{"formula": "cubic PbTiO3", "sg": "Pm-3m", "xc": "r²SCAN", "median energy of the optical transitions [eV]": 5.723}
{"formula": "Sc3YGaN5", "sg": "Imm2", "xc": "HSE", "density [g/cm³]": 5.181, "mean distance to the nearest neighbour [Å]": 2.211, "lattice constant a [Å]": 3.187, "lattice constant b [Å]": 4.605, "lattice constant c [Å]": 15.88, "mean distance from the Y site to its 6 nearest neighbours [Å]": 2.335}
{"formula": "Co", "sg": "R-3m", "xc": "GGA-PBEsol", "magnetic moment [μB per atom]": 1.6, "measured": "Co (P63/mmc): saturation moment per atom 1.715 μB (extrapolated to 0 K)"}
{"formula": "EuGaPb", "sg": "P63/mmc", "xc": "r²SCAN", "magnetic moment [μB per atom]": 2.3}